| formula | space group | case | method | remark | result |
|---|---|---|---|---|---|
| otherwise H-saturated Si(111) surface | - | loss peak (mostly the Si-H stretch of SiH bonded to three Si) in the infrared difference spectrum (after less before, reacting groups only, field normal to the surface, 20 cm-1 line width) of the step SiH2Cl2(g) → SiHCl2* + H* (at two neighbouring top atoms (bare Si and bare Si)), 1.2 nm² cell | r2SCAN+rVV10 | the product may have lower forms | wave number (harmonic) 2148 cm⁻¹ |
| 4H-silicon carbide | - | C_Si–C_i pair, 4H polytype, charge +1, Cs symmetry, local vibrational mode: the 3rd highest of 7 | HSE06 at r2SCAN's lattice | - | wave number within the harmonic approximation 1103 cm⁻¹ |
| HfZrO4 | Pc | Sc on Hf's site next to interstitial H, polar orthorhombic phase, Hf and Zr in alternate (001) planes, charge 0, C1 symmetry, local vibrational mode: the highest of 3, mainly a stretch of O-H | RPBE at r2SCAN's lattice | - | wave number within the harmonic approximation 3530 cm⁻¹ |
| hydroxylated α-cristobalite SiO2(101) (single silanols, 4.9 OH/nm²) | - | band of the bend of CH bonded to two C and Hf (mixed with the bend of OH bonded to Si; the 5th highest in wavenumber of 6 such; 3 modes per cell) at the reacting site after the step O-Hf(C5H5)(NMe2)2* → O-HfH(C5H5)(NMe2)* + MeN=CH2 (earlier: HfCp(NMe2)3 binds at O-H and loses NMe2 as HNMe2), 1.6 nm² cell | r2SCAN+rVV10 | such values missed their lab check in r2SCAN+rVV10; the product may have lower forms | intensity-weighted average harmonic wavenumber 923 cm⁻¹ |
| beta-silicon nitride | P6_3/m | Mg_Si–Ti_Si pair, charge -2, C1 symmetry, local vibrational mode: the highest of 4, mostly of atoms other than the defect's Mg | r2SCAN | - | wave number within the harmonic approximation 1205 cm⁻¹; harmonic vibrational frequency with one ¹⁴N atom 1.94 Å from the defect's Mg replaced by ¹⁵N 1175 cm⁻¹ |
| hydroxylated monoclinic HfO2(-111) with terminal and bridging OH densities of 2.3 and 2.3 nm⁻² respectively | - | band of the skeletal bend at Hf bonded to F and six O (mixed with the W-O stretch of O bonded to three Hf and W; the highest in wavenumber of 4 such; one mode per cell) at the reacting site after the step O-H* + WF6 → O-WF5* + HF, 1.3 nm² cell | r2SCAN+rVV10 | such values missed their lab check in r2SCAN+rVV10; the product may have lower forms | wave number (harmonic) 621 cm⁻¹; harmonic wavenumber ν̃ of the deuterated analogue (D instead of H) 621 cm⁻¹ |
| germanium | - | Sb_Ge–H_i pair, at the measured lattice, charge 0, C3v symmetry, local vibrational mode: the highest of 2, mainly a stretch of Ge-H | HSE06 | the cell may be too small | harmonic wavenumber for a supercell of 64 lattice sites with single-k-point sampling 1726 cm⁻¹ |
| β-gallium oxide | - | N_O–V_O pair, charge -1, at a 4-fold site of O and a 3-fold site of O, C1 symmetry, local vibrational mode: the only one, mainly a stretch of Ga-N | PBEsol at r2SCAN's lattice | its lab check passed, but had no case like this; may lie within the host's longitudinal optical band | wave number within the harmonic approximation 821 cm⁻¹ |